First-principles data

Q: What does r2SCAN give for Mg4NiCu (P6222)?
A: The modulus of rigidity is 33 GPa and the Young's modulus of elasticity is 85 GPa.

Task: estimate the the study of a defect in HSE06 (with r2SCAN+rVV10's lattice and size correction) result for V on Mo's site in W3MoSe8 (P-6m2).
Answer: HSE06 defect acceptor level above the VBM 0.17 eV and depth of the deepest CTL from the closest band edge (HSE06 hybrid functional) 0.17 eV

Q: What does r2SCAN+DMFT at 600 K with a fixed double counting give for C15b CaMgNi4 (double counting: fixed, kelvin: 600)?
A: The magnetic-ion PDOS normalized to the total DOS at the poorer DMFT gap edge (0 when the gap is absent or determined by a wide band) is 0.00 %.

Task: estimate the r2SCAN result for Ca2OsSi2 (C2/m).
Answer: net magnetic moment μ 0.00 Bohr magnetons per atom